Computed values

Within HSE06 hybrid DFT, YPo (001) (Fm-3m, cubic) (slab thickness = 15.6 Å) is found to have a D(E) averaged from about 0.2 eV below to about 0.2 eV above EF of 0.341 states/eV per atom.
V2CuGa (010) (P2_1/m, monoclinic) (slab thickness = 9.4 Å) was studied in DFT-LDA, where its D(E) averaged from about 0.2 eV below to about 0.2 eV above EF equals 0.784 states/eV per atom.
LaRhSn2 (Cmcm, orthorhombic) was studied in HSE12, where its D(E) averaged from about 0.2 eV below to about 0.2 eV above EF equals 0.337 states/eV per atom.
Ti4InBiN2 (P-6m2, hexagonal) was studied in r2SCAN meta-GGA, where its D(E) averaged from about 0.2 eV below to about 0.2 eV above EF equals 0.634 states/eV per atom.
Ba3SnN (P6_3/mmc, hexagonal) was studied in r2SCAN meta-GGA, where its D(E) averaged from about 0.2 eV below to about 0.2 eV above EF equals 0.940 states/eV per atom.
Within HSE06 hybrid DFT, V5Ir (100) (Cmmm, orthorhombic) (slab thickness = 6.4 Å) is found to have a D(E) averaged from about 0.2 eV below to about 0.2 eV above EF of 0.654 states/eV per atom.
Within DFT-LDA, MgYAl4 (100) (Immm, orthorhombic) (slab thickness = 4.5 Å) is found to have a D(E) averaged from about 0.2 eV below to about 0.2 eV above EF of 0.637 states/eV per atom.
Mg3AuZn2 (110) (P4/mmm, tetragonal) (slab thickness = 9.3 Å) was studied in LDA (VWN) (remark: doubtful), where its D(E) averaged from about 0.2 eV below to about 0.2 eV above EF equals 0.364 states/eV per atom.
Within SOGGA, YRuSb2 (100) (P4/nmm, tetragonal) (slab thickness = 13.0 Å) is found to have a D(E) averaged from about 0.2 eV below to about 0.2 eV above EF of 0.520 states/eV per atom.
The (100) surface of AuCu (I41/amd) (11.3 Å film) was studied in HSE06 hybrid DFT (remark: doubtful), where its D(E) averaged from about 0.2 eV below to about 0.2 eV above EF equals 0.267 states/eV per atom.
Within r2SCAN+rVV10, an ultrathin sheet of Ti2Te2P (R-3m, rhombohedral) (3-layer) is found to have a D(E) averaged from about 0.2 eV below to about 0.2 eV above EF of 0.394 states/eV per atom.
Within HSEsol, a thin film exposing the (100) face of CaPd4In2 (ca. 12 Å thick, in the ordered crystal's own setting, outermost Ca sites occupied by Sr) is found to have a D(E) averaged from about 0.2 eV below to about 0.2 eV above EF of 0.300 states/eV per atom.
Within optB86b-vdW, WCrB (Immm, orthorhombic) is found to have a D(E) averaged from about 0.2 eV below to about 0.2 eV above EF of 0.504 states/eV per atom.
Within r2SCAN meta-GGA, the (010) surface of Au8Ag3Al2 (Cmmm) (7.5 Å film) is found to have a D(E) averaged from about 0.2 eV below to about 0.2 eV above EF of 0.227 states/eV per atom.
Within AM05, the (010) surface of ZrGa2 (Cmmm) (6.4 Å film) is found to have a D(E) averaged from about 0.2 eV below to about 0.2 eV above EF of 0.375 states/eV per atom.
Within optB88-vdW, AuCuIn (I4mm, tetragonal) is found to have a D(E) averaged from about 0.2 eV below to about 0.2 eV above EF of 0.286 states/eV per atom and a ⟨vF⟩ of 11.44 10⁵ m/s.
Within HISS, a sheet of Nb3WSe8 (Cm) (2 layers) is found to have a D(E) averaged from about 0.2 eV below to about 0.2 eV above EF of 0.338 states/eV per atom.
Ba4Mg5Y (110) (P4/mmm, tetragonal) (slab thickness = 8.7 Å) was studied in GGA-PBEsol, where its D(E) averaged from about 0.2 eV below to about 0.2 eV above EF equals 1.291 states/eV per atom.
ordered YTe0.5S0.5 (11-20) (R3m, rhombohedral) (slab thickness = 5.9 Å) was studied in r2SCAN+rVV10, where its D(E) averaged from about 0.2 eV below to about 0.2 eV above EF equals 0.573 states/eV per atom.
Within MS0, the (100) surface of MgLaZn2In (I-4m2) (8.8 Å film) (remark: doubtful) is found to have a D(E) averaged from about 0.2 eV below to about 0.2 eV above EF of 0.593 states/eV per atom.
CaY3 (11-20) (P-6m2, hexagonal) (slab thickness = 7.2 Å) was studied in HISS, where its D(E) averaged from about 0.2 eV below to about 0.2 eV above EF equals 1.253 states/eV per atom.
The (110) surface of La3FeC3 (Cmcm) (13.4 Å film) was studied in r2SCAN meta-GGA, where its D(E) averaged from about 0.2 eV below to about 0.2 eV above EF equals 0.395 states/eV per atom, its spin polarization around the Fermi energy equals 10.52 % and its highest spin moment of any atom equals 1.516 μ_B.
The (100) surface of AuCu3 (I4/mmm) (7.4 Å film) was studied in r2SCAN meta-GGA (remark: doubtful), where its D(E) averaged from about 0.2 eV below to about 0.2 eV above EF equals 0.299 states/eV per atom.
Within HSE06 hybrid DFT, the (10-10) surface of CaCuSn (P-62m) (12.7 Å film) is found to have a D(E) averaged from about 0.2 eV below to about 0.2 eV above EF of 0.422 states/eV per atom.